HSEsol predicts that MgTeO4 (P21/c) has a magnetic moment per atom of 0.00 μB per atom.